Relaxed structures from a DFT study of EtOH adsorbed on graphite(0001)

They can include metastable forms and reference structures, such as a clean host or a free molecule. Learned potentials proposed many of the starting structures, and made any amorphous part.

A slab (C152H6O), relaxed in r2SCAN+rVV10 with the first 100 atoms held:
159
Lattice="12.2736 0 0 -6.1368 10.6293 0 0 0 28" pbc="T T F"
C 0 0 5
C 2.455 0 5
C 4.909 0 5
C 7.364 0 5
C 9.819 0 5
C 0 1.417 5
C 2.455 1.417 5
C 4.909 1.417 5
C 7.364 1.417 5
C 9.819 1.417 5
C -1.227 2.126 5
C 1.227 2.126 5
C 3.682 2.126 5
C 6.137 2.126 5
C 8.591 2.126 5
C -1.227 3.543 5
C 1.227 3.543 5
C 3.682 3.543 5
C 6.137 3.543 5
C 8.591 3.543 5
C -2.455 4.252 5
C 0 4.252 5
C 2.455 4.252 5
C 4.909 4.252 5
C 7.364 4.252 5
C -2.455 5.669 5
C 0 5.669 5
C 2.455 5.669 5
C 4.909 5.669 5
C 7.364 5.669 5
C -3.682 6.378 5
C -1.227 6.378 5
C 1.227 6.378 5
C 3.682 6.378 5
C 6.137 6.378 5
C -3.682 7.795 5
C -1.227 7.795 5
C 1.227 7.795 5
C 3.682 7.795 5
C 6.137 7.795 5
C -4.909 8.503 5
C -2.455 8.503 5
C 0 8.503 5
C 2.455 8.503 5
C 4.909 8.503 5
C -4.909 9.921 5
C -2.455 9.921 5
C 0 9.921 5
C 2.455 9.921 5
C 4.909 9.921 5
C 0 0 8.342
C 2.455 0 8.342
C 4.909 0 8.342
C 7.364 0 8.342
C 9.819 0 8.342
C 1.227 0.709 8.342
C 3.682 0.709 8.342
C 6.137 0.709 8.342
C 8.591 0.709 8.342
C 11.046 0.709 8.342
C -1.227 2.126 8.342
C 1.227 2.126 8.342
C 3.682 2.126 8.342
C 6.137 2.126 8.342
C 8.591 2.126 8.342
C 0 2.834 8.342
C 2.455 2.834 8.342
C 4.909 2.834 8.342
C 7.364 2.834 8.342
C 9.819 2.834 8.342
C -2.455 4.252 8.342
C 0 4.252 8.342
C 2.455 4.252 8.342
C 4.909 4.252 8.342
C 7.364 4.252 8.342
C -1.227 4.96 8.342
C 1.227 4.96 8.342
C 3.682 4.96 8.342
C 6.137 4.96 8.342
C 8.591 4.96 8.342
C -3.682 6.378 8.342
C -1.227 6.378 8.342
C 1.227 6.378 8.342
C 3.682 6.378 8.342
C 6.137 6.378 8.342
C -2.455 7.086 8.342
C 0 7.086 8.342
C 2.455 7.086 8.342
C 4.909 7.086 8.342
C 7.364 7.086 8.342
C -4.909 8.503 8.342
C -2.455 8.503 8.342
C 0 8.503 8.342
C 2.455 8.503 8.342
C 4.909 8.503 8.342
C -3.682 9.212 8.342
C -1.227 9.212 8.342
C 1.227 9.212 8.342
C 3.682 9.212 8.342
C 6.137 9.212 8.342
C 0.016 0.003 11.692
C 2.47 0.003 11.706
C 4.924 0.002 11.712
C 7.379 0.002 11.708
C 9.833 0.003 11.695
C 0.015 1.42 11.701
C 2.469 1.419 11.709
C 4.924 1.419 11.713
C 7.379 1.42 11.71
C 9.833 1.42 11.702
C -1.213 2.128 11.704
C 1.242 2.128 11.708
C 3.697 2.128 11.713
C 6.151 2.128 11.713
C 8.606 2.128 11.709
C -1.213 3.546 11.71
C 1.242 3.545 11.711
C 3.697 3.545 11.713
C 6.151 3.545 11.714
C 8.606 3.546 11.712
C -2.44 4.254 11.712
C 0.015 4.254 11.711
C 2.469 4.254 11.713
C 4.924 4.254 11.713
C 7.379 4.254 11.713
C -2.44 5.671 11.713
C 0.015 5.671 11.712
C 2.469 5.671 11.711
C 4.924 5.671 11.711
C 7.379 5.671 11.713
C -3.667 6.38 11.712
C -1.213 6.38 11.713
C 1.242 6.38 11.71
C 3.697 6.38 11.708
C 6.152 6.379 11.71
C -3.667 7.797 11.71
C -1.213 7.797 11.712
C 1.242 7.797 11.708
C 3.696 7.797 11.701
C 6.152 7.797 11.704
C -4.894 8.507 11.703
C -2.44 8.506 11.711
C 0.014 8.506 11.71
C 2.469 8.506 11.701
C 4.924 8.506 11.697
C -4.894 9.924 11.698
C -2.44 9.923 11.711
C 0.014 9.923 11.711
C 2.469 9.923 11.7
C 4.924 9.924 11.69
H 6 9.053 14.13
H 11.133 0.563 14.295
H 3.559 9.115 14.33
O 6.185 9.597 14.903
C 5.066 10.454 15.106
C 3.763 9.691 15.236
H 2.926 10.377 15.388
H 11.422 0.371 16.025
H 3.805 8.999 16.078

A slab (C152H6O), relaxed in r2SCAN+rVV10 with the first 100 atoms held:
159
Lattice="12.2736 0 0 -6.1368 10.6293 0 0 0 28" pbc="T T F"
C 0 0 5
C 2.455 0 5
C 4.909 0 5
C 7.364 0 5
C 9.819 0 5
C 0 1.417 5
C 2.455 1.417 5
C 4.909 1.417 5
C 7.364 1.417 5
C 9.819 1.417 5
C -1.227 2.126 5
C 1.227 2.126 5
C 3.682 2.126 5
C 6.137 2.126 5
C 8.591 2.126 5
C -1.227 3.543 5
C 1.227 3.543 5
C 3.682 3.543 5
C 6.137 3.543 5
C 8.591 3.543 5
C -2.455 4.252 5
C 0 4.252 5
C 2.455 4.252 5
C 4.909 4.252 5
C 7.364 4.252 5
C -2.455 5.669 5
C 0 5.669 5
C 2.455 5.669 5
C 4.909 5.669 5
C 7.364 5.669 5
C -3.682 6.378 5
C -1.227 6.378 5
C 1.227 6.378 5
C 3.682 6.378 5
C 6.137 6.378 5
C -3.682 7.795 5
C -1.227 7.795 5
C 1.227 7.795 5
C 3.682 7.795 5
C 6.137 7.795 5
C -4.909 8.503 5
C -2.455 8.503 5
C 0 8.503 5
C 2.455 8.503 5
C 4.909 8.503 5
C -4.909 9.921 5
C -2.455 9.921 5
C 0 9.921 5
C 2.455 9.921 5
C 4.909 9.921 5
C 0 0 8.342
C 2.455 0 8.342
C 4.909 0 8.342
C 7.364 0 8.342
C 9.819 0 8.342
C 1.227 0.709 8.342
C 3.682 0.709 8.342
C 6.137 0.709 8.342
C 8.591 0.709 8.342
C 11.046 0.709 8.342
C -1.227 2.126 8.342
C 1.227 2.126 8.342
C 3.682 2.126 8.342
C 6.137 2.126 8.342
C 8.591 2.126 8.342
C 0 2.834 8.342
C 2.455 2.834 8.342
C 4.909 2.834 8.342
C 7.364 2.834 8.342
C 9.819 2.834 8.342
C -2.455 4.252 8.342
C 0 4.252 8.342
C 2.455 4.252 8.342
C 4.909 4.252 8.342
C 7.364 4.252 8.342
C -1.227 4.96 8.342
C 1.227 4.96 8.342
C 3.682 4.96 8.342
C 6.137 4.96 8.342
C 8.591 4.96 8.342
C -3.682 6.378 8.342
C -1.227 6.378 8.342
C 1.227 6.378 8.342
C 3.682 6.378 8.342
C 6.137 6.378 8.342
C -2.455 7.086 8.342
C 0 7.086 8.342
C 2.455 7.086 8.342
C 4.909 7.086 8.342
C 7.364 7.086 8.342
C -4.909 8.503 8.342
C -2.455 8.503 8.342
C 0 8.503 8.342
C 2.455 8.503 8.342
C 4.909 8.503 8.342
C -3.682 9.212 8.342
C -1.227 9.212 8.342
C 1.227 9.212 8.342
C 3.682 9.212 8.342
C 6.137 9.212 8.342
C 2.445 0.011 11.705
C 4.9 0.011 11.71
C 7.355 0.011 11.71
C 9.809 0.011 11.706
C 12.264 0.011 11.701
C -0.009 1.428 11.707
C 2.445 1.428 11.708
C 4.9 1.428 11.71
C 7.355 1.428 11.711
C 9.809 1.428 11.71
C 1.218 2.137 11.708
C 3.673 2.137 11.71
C 6.128 2.137 11.711
C 8.582 2.137 11.711
C 11.037 2.137 11.709
C -1.237 3.554 11.71
C 1.218 3.554 11.71
C 3.673 3.554 11.709
C 6.128 3.554 11.709
C 8.582 3.554 11.71
C -0.009 4.263 11.71
C 2.445 4.263 11.708
C 4.9 4.263 11.706
C 7.355 4.263 11.707
C 9.809 4.263 11.71
C -2.465 5.68 11.707
C -0.009 5.68 11.71
C 2.446 5.68 11.706
C 4.901 5.68 11.7
C 7.355 5.68 11.701
C -1.237 6.388 11.709
C 1.218 6.388 11.708
C 3.673 6.388 11.7
C 6.128 6.388 11.695
C 8.581 6.388 11.701
C -3.692 7.805 11.697
C -1.237 7.805 11.709
C 1.218 7.806 11.708
C 3.673 7.806 11.699
C 6.128 7.805 11.689
C -2.464 8.514 11.705
C -0.009 8.514 11.71
C 2.446 8.514 11.705
C 4.901 8.514 11.694
C 7.354 8.514 11.691
C -4.919 9.931 11.698
C -2.464 9.932 11.707
C -0.009 9.931 11.71
C 2.445 9.931 11.708
C 4.9 9.931 11.7
H 4.819 7.042 14.328
H 6.279 9.077 14.29
H -4.073 7.842 14.614
O 7.376 7.371 14.762
C 6.366 8.325 15.087
C 5.064 7.579 15.246
H 4.251 8.271 15.469
H 6.621 8.851 16.016
H 5.137 6.853 16.057

A slab (C152H6O), relaxed in r2SCAN+rVV10 with the first 100 atoms held:
159
Lattice="12.2736 0 0 -6.1368 10.6293 0 0 0 28" pbc="T T F"
C 0 0 5
C 2.455 0 5
C 4.909 0 5
C 7.364 0 5
C 9.819 0 5
C 0 1.417 5
C 2.455 1.417 5
C 4.909 1.417 5
C 7.364 1.417 5
C 9.819 1.417 5
C -1.227 2.126 5
C 1.227 2.126 5
C 3.682 2.126 5
C 6.137 2.126 5
C 8.591 2.126 5
C -1.227 3.543 5
C 1.227 3.543 5
C 3.682 3.543 5
C 6.137 3.543 5
C 8.591 3.543 5
C -2.455 4.252 5
C 0 4.252 5
C 2.455 4.252 5
C 4.909 4.252 5
C 7.364 4.252 5
C -2.455 5.669 5
C 0 5.669 5
C 2.455 5.669 5
C 4.909 5.669 5
C 7.364 5.669 5
C -3.682 6.378 5
C -1.227 6.378 5
C 1.227 6.378 5
C 3.682 6.378 5
C 6.137 6.378 5
C -3.682 7.795 5
C -1.227 7.795 5
C 1.227 7.795 5
C 3.682 7.795 5
C 6.137 7.795 5
C -4.909 8.503 5
C -2.455 8.503 5
C 0 8.503 5
C 2.455 8.503 5
C 4.909 8.503 5
C -4.909 9.921 5
C -2.455 9.921 5
C 0 9.921 5
C 2.455 9.921 5
C 4.909 9.921 5
C 0 0 8.342
C 2.455 0 8.342
C 4.909 0 8.342
C 7.364 0 8.342
C 9.819 0 8.342
C 1.227 0.709 8.342
C 3.682 0.709 8.342
C 6.137 0.709 8.342
C 8.591 0.709 8.342
C 11.046 0.709 8.342
C -1.227 2.126 8.342
C 1.227 2.126 8.342
C 3.682 2.126 8.342
C 6.137 2.126 8.342
C 8.591 2.126 8.342
C 0 2.834 8.342
C 2.455 2.834 8.342
C 4.909 2.834 8.342
C 7.364 2.834 8.342
C 9.819 2.834 8.342
C -2.455 4.252 8.342
C 0 4.252 8.342
C 2.455 4.252 8.342
C 4.909 4.252 8.342
C 7.364 4.252 8.342
C -1.227 4.96 8.342
C 1.227 4.96 8.342
C 3.682 4.96 8.342
C 6.137 4.96 8.342
C 8.591 4.96 8.342
C -3.682 6.378 8.342
C -1.227 6.378 8.342
C 1.227 6.378 8.342
C 3.682 6.378 8.342
C 6.137 6.378 8.342
C -2.455 7.086 8.342
C 0 7.086 8.342
C 2.455 7.086 8.342
C 4.909 7.086 8.342
C 7.364 7.086 8.342
C -4.909 8.503 8.342
C -2.455 8.503 8.342
C 0 8.503 8.342
C 2.455 8.503 8.342
C 4.909 8.503 8.342
C -3.682 9.212 8.342
C -1.227 9.212 8.342
C 1.227 9.212 8.342
C 3.682 9.212 8.342
C 6.137 9.212 8.342
C 0.063 1.394 11.692
C 2.517 1.393 11.699
C 4.972 1.393 11.711
C 7.427 1.393 11.713
C 9.882 1.394 11.706
C -1.165 2.102 11.702
C 1.29 2.102 11.697
C 3.745 2.102 11.707
C 6.199 2.102 11.713
C 8.654 2.102 11.712
C -1.165 3.519 11.708
C 1.29 3.519 11.705
C 3.745 3.519 11.709
C 6.199 3.519 11.713
C 8.654 3.519 11.713
C -2.392 4.227 11.712
C 0.062 4.227 11.708
C 2.517 4.227 11.709
C 4.972 4.227 11.712
C 7.427 4.227 11.713
C -2.392 5.644 11.713
C 0.062 5.645 11.712
C 2.517 5.645 11.711
C 4.972 5.645 11.711
C 7.427 5.644 11.71
C -3.619 6.353 11.71
C -1.165 6.353 11.713
C 1.29 6.353 11.712
C 3.744 6.353 11.711
C 6.199 6.353 11.708
C -3.619 7.77 11.705
C -1.165 7.77 11.713
C 1.29 7.77 11.713
C 3.744 7.77 11.71
C 6.2 7.77 11.701
C -4.846 8.479 11.695
C -2.392 8.479 11.709
C 0.062 8.479 11.713
C 2.517 8.479 11.711
C 4.972 8.478 11.703
C -4.846 9.897 11.69
C -2.392 9.896 11.707
C 0.063 9.896 11.713
C 2.517 9.896 11.71
C 4.972 9.896 11.698
C -6.073 10.606 11.688
C -3.619 10.605 11.698
C -1.165 10.605 11.711
C 1.29 10.605 11.713
C 3.744 10.606 11.705
H 5.162 10.498 14.134
H 1.158 0.847 14.276
H 7.068 8.969 14.452
O 11.494 0.419 14.901
C 0.628 0.372 15.113
C -4.996 9.591 15.326
H -3.914 9.594 15.48
H 0.805 0.984 15.999
H 6.803 9.132 16.195

A slab (C152H6O), relaxed in r2SCAN+rVV10 with the first 100 atoms held:
159
Lattice="12.2736 0 0 -6.1368 10.6293 0 0 0 28" pbc="T T F"
C 0 0 5
C 2.455 0 5
C 4.909 0 5
C 7.364 0 5
C 9.819 0 5
C 0 1.417 5
C 2.455 1.417 5
C 4.909 1.417 5
C 7.364 1.417 5
C 9.819 1.417 5
C -1.227 2.126 5
C 1.227 2.126 5
C 3.682 2.126 5
C 6.137 2.126 5
C 8.591 2.126 5
C -1.227 3.543 5
C 1.227 3.543 5
C 3.682 3.543 5
C 6.137 3.543 5
C 8.591 3.543 5
C -2.455 4.252 5
C 0 4.252 5
C 2.455 4.252 5
C 4.909 4.252 5
C 7.364 4.252 5
C -2.455 5.669 5
C 0 5.669 5
C 2.455 5.669 5
C 4.909 5.669 5
C 7.364 5.669 5
C -3.682 6.378 5
C -1.227 6.378 5
C 1.227 6.378 5
C 3.682 6.378 5
C 6.137 6.378 5
C -3.682 7.795 5
C -1.227 7.795 5
C 1.227 7.795 5
C 3.682 7.795 5
C 6.137 7.795 5
C -4.909 8.503 5
C -2.455 8.503 5
C 0 8.503 5
C 2.455 8.503 5
C 4.909 8.503 5
C -4.909 9.921 5
C -2.455 9.921 5
C 0 9.921 5
C 2.455 9.921 5
C 4.909 9.921 5
C 0 0 8.342
C 2.455 0 8.342
C 4.909 0 8.342
C 7.364 0 8.342
C 9.819 0 8.342
C 1.227 0.709 8.342
C 3.682 0.709 8.342
C 6.137 0.709 8.342
C 8.591 0.709 8.342
C 11.046 0.709 8.342
C -1.227 2.126 8.342
C 1.227 2.126 8.342
C 3.682 2.126 8.342
C 6.137 2.126 8.342
C 8.591 2.126 8.342
C 0 2.834 8.342
C 2.455 2.834 8.342
C 4.909 2.834 8.342
C 7.364 2.834 8.342
C 9.819 2.834 8.342
C -2.455 4.252 8.342
C 0 4.252 8.342
C 2.455 4.252 8.342
C 4.909 4.252 8.342
C 7.364 4.252 8.342
C -1.227 4.96 8.342
C 1.227 4.96 8.342
C 3.682 4.96 8.342
C 6.137 4.96 8.342
C 8.591 4.96 8.342
C -3.682 6.378 8.342
C -1.227 6.378 8.342
C 1.227 6.378 8.342
C 3.682 6.378 8.342
C 6.137 6.378 8.342
C -2.455 7.086 8.342
C 0 7.086 8.342
C 2.455 7.086 8.342
C 4.909 7.086 8.342
C 7.364 7.086 8.342
C -4.909 8.503 8.342
C -2.455 8.503 8.342
C 0 8.503 8.342
C 2.455 8.503 8.342
C 4.909 8.503 8.342
C -3.682 9.212 8.342
C -1.227 9.212 8.342
C 1.227 9.212 8.342
C 3.682 9.212 8.342
C 6.137 9.212 8.342
C 0.055 1.381 11.695
C 2.51 1.381 11.711
C 4.965 1.381 11.712
C 7.42 1.381 11.703
C 9.875 1.38 11.69
C -1.172 2.089 11.688
C 1.282 2.089 11.705
C 3.738 2.089 11.713
C 6.193 2.089 11.709
C 8.648 2.089 11.693
C -1.172 3.506 11.694
C 1.283 3.507 11.708
C 3.738 3.507 11.713
C 6.192 3.506 11.71
C 8.647 3.506 11.699
C -2.399 4.215 11.7
C 0.055 4.215 11.703
C 2.51 4.215 11.712
C 4.965 4.215 11.713
C 7.42 4.215 11.707
C -2.399 5.632 11.708
C 0.056 5.633 11.71
C 2.51 5.633 11.713
C 4.965 5.633 11.713
C 7.42 5.632 11.711
C -3.626 6.341 11.711
C -1.172 6.341 11.71
C 1.283 6.341 11.712
C 3.738 6.341 11.713
C 6.192 6.341 11.712
C -3.626 7.758 11.712
C -1.172 7.758 11.713
C 1.283 7.759 11.713
C 3.738 7.759 11.71
C 6.192 7.758 11.71
C -4.854 8.466 11.71
C -2.399 8.467 11.713
C 0.056 8.467 11.713
C 2.511 8.467 11.71
C 4.965 8.467 11.707
C -4.854 9.884 11.707
C -2.399 9.884 11.713
C 0.056 9.884 11.712
C 2.511 9.884 11.705
C 4.964 9.884 11.699
C -6.082 10.592 11.698
C -3.626 10.593 11.71
C -1.171 10.593 11.712
C 1.284 10.593 11.707
C 3.738 10.593 11.697
H 9.026 2.005 14.441
H -0.852 2.721 14.415
H -0.073 0.561 14.554
O 11.265 0.671 14.744
C 11.048 2.016 15.17
C 9.564 2.2 15.371
H 9.344 3.219 15.691
H 9.194 1.509 16.13
H -0.686 2.212 16.107
